Calculated properties

Calculations on La on Hf's site next to Sc on Hf's site in HfZrO4 [Pc] (polar orthorhombic phase, Hf and Zr in alternate (001) planes, charge -1, spin 1/2, about C1 symmetry, nucleus: Sc with 7 O at 2.06 to 2.31 Å, part of the defect, 2.1 Å from the atom with the most spin) with r2SCAN on HSE06 geometries (remark: not checked against measurements; this charge is never the stable one) yield a nuclear quadrupole coupling constant of ⁴⁵Sc of 22.4 MHz.

Calculations on one impact of a neutral 15 eV Ar atom on unterminated amorphous Al2O3 (along the surface normal, targeted 0.1 Å off the highest Al atom, path 0.10 Å from Al (0.5 Å below the top) and 1.69 Å from O (at the top), 0 K slab) with r2SCAN molecular dynamics (remark: the total energy wasn't well conserved; one trajectory, not a mean; a learned potential made the glass) yield a maximum recoil energy E_r,max of Al slab atoms of 8.23 eV and a maximum recoil energy E_r,max of O slab atoms of 2.27 eV.

With HISS, we obtain for a Ga dangling bond with three N back-bonds and added SH near the SiO2 interface on the polar faces of GaN (at a depth of 0.7 Å in GaN, measured from interface 1 between its Ga face (0001) and SiO2) (remark: one site in one model; a lower structure may be missing; the passivant also bonds to other atoms; a nearby site is lower; a lower state of another sort isn't counted; its depth differs with its charge; the same calculation in HSE06 missed its lab check) a +2/0 CTL relative to the GaN VBM of 1.49 eV.

With r²SCAN, we obtain for an In atom (bonded to 6 O; 3.09 Å from the defect) at an O vacancy with one H 3.4 Å away (charge -1; as H on metal; the missing O was bonded to 2 In, 1 Ga and 1 Zn; the metals nearest to the vacant site are In at 1.9 Å, In at 1.9 Å, In at 2.5 Å, Zn at 2.5 Å and Ga at 3.3 Å) in amorphous mixed oxide of indium, gallium and zinc in the atomic proportions 3:1:1 (remark: such values missed their lab check, which had only other elements; a learned potential made the glass; metals trap two of the electrons, and in HSE06 such forms are almost never as stable as charge +1) a nuclear quadrupole interaction constant C_Q(¹¹⁵In) of 279 MHz and a quadrupolar asymmetry parameter η_Q of 0.56.

With HISS, we obtain for the vacancy–F complex (V(Si)–F(i)) in 4H-SiC [P6_3mc] (k configuration on the Si sublattice, M(q = -2) = 1 μ_B, M(q = -3) = 0 μ_B) (remark: such values missed their lab check) a Franck–Condon energy E_FC in final charge state -2, from the ground-state geometry of initial charge state -3 of 0.52 eV, a Huang–Rhys factor in charge state -2, starting from the geometry of charge state -3 of 9.6, an effective vibrational energy ħΩ of the charge -2 state along the -2/-3 configuration coordinate of 49 meV, a Franck–Condon energy E_FC in final charge state -3, from the ground-state geometry of initial charge state -2 of 0.53 eV, a Huang–Rhys factor in charge state -3, starting from the geometry of charge state -2 of 9.7 and an effective vibrational energy ħΩ of the charge -3 state along the -2/-3 configuration coordinate of 49 meV.

Calculations on Mn at the Sn position (Mn(Sn)) in rutile SnO2 (charge +1, spin 2, about C2v symmetry, nucleus: O with 1 Mn at 1.85 Å and 2 Sn at 2.11 Å, 1.85 Å from the atom with the most spin) with HSE yield a ¹⁷O A-tensor eigenvalue of smallest magnitude of 0.76 MHz, a principal component of A(¹⁷O) with the second-largest magnitude of -3.56 MHz, a ¹⁷O principal hyperfine coupling constant (largest in magnitude) of 10.1 MHz and a core correction A_1c to the ¹⁷O Fermi-contact hyperfine coupling of -0.62 MHz.

With r²SCAN, we obtain for Mg-substituted SiGe (F-43m, 1.56% Mg occupancy on the Ge site, 3.7×10²⁰ cm⁻³) (long-range-ordered alloy, regularly spaced neutral dopants, constrained to the pristine r2SCAN cell, no SO coupling) (remark: not checked against measurements; its carriers are neither clearly free nor bound; the valence band edge is ill-defined) a ΔE_VBM (doped − undoped, lowest sublevel, minority spin) of -0.248 eV, a minority-spin spectral weight carried by the lowest level arising from the splitting of the valence band maximum (VBM) of 44 %, a ΔE on doping, 2nd-lowest split VBM level (minority spin) of 0.296 eV and a host VBM character of the second-lowest VBM-derived minority-spin level of 55 %.

With binary-encounter-Bethe (BEB) theory on G0W0 levels//ωB97X-D3(BJ), we obtain for gaseous InBr3(CO) (name: tribromo(carbonyl)indium) (remark: this method missed its lab check) a σ_max (total electron-impact ionization) of 19.1 Å².

With a mean-field microkinetic model on rev-vdW-DF2 (worse than guessing on published processes), we obtain for the Rh(CH2CHCH2)3/AlH3(N(CH3)3) thermal ALD process for RhAl on Al/Rh-terminated RhAl(110) (doses: 10 Pa for 2 s then 100 Pa for 10 s, with 5 s purges) (remark: this model missed its lab check; the model has no sink for the precursor's carbon, so any that stays limits growth; the cycles deposit an excess of the co-reactant's metal, with solid C favoured; the co-reactant alone keeps depositing its own metal) a net GPC (Rh, 200 °C) of 0.023 atoms/nm².

With r²SCAN, we obtain for Au on Ti's site in tetragonal SrTiO3 [I4/mcm] (net spin 1 μB at charge 0 and 0 μB at charge -1) (remark: one charge is never the lowest (negative U); depends on the cell's size; may include a distortion of the host itself; such barriers missed their lab check, and real ones can be far lower) a classical barrier for electron capture at charge state 0 (configuration-coordinate diagram) of 0.00 eV, a Marcus-theory energy barrier to electron capture, initial charge 0 of 0.00 eV, a classical barrier for hole capture at charge state -1 (configuration-coordinate diagram) of 0.03 eV and a Marcus barrier for hole capture in charge state -1 of 0.02 eV.

Calculations on an O atom (bonded to H and C, and to Hf of the surface; accepting an H bond from N, donating an H bond to O) of intact adsorbed iPrOH on aminated monoclinic HfO2(001), with 3.8 bridging NH2 and 3.8 bridging OH per nm² (coverage 0.95 per nm²) with r2SCAN on r2SCAN+rVV10 geometries (remark: the surface is metastable, as it has a lower form) yield an O Bader charge (ground state) of -1.26 e, a Bader charge on core-ionised O, counting the hole's positive charge of -0.80 e and an increase in the adsorbate's Bader electron population with the core hole (an overestimate of the charge transfer) of 0.17.

With RPBE//rev-vdW-DF2, we obtain for the surface reaction CHCHCCHCHCHC_ads → CCHCHCHC_ads + C2H2_ads over Pt(111) (remark: not checked against measurements) a ΔE_rxn (species adsorbed separately) of -0.35 eV.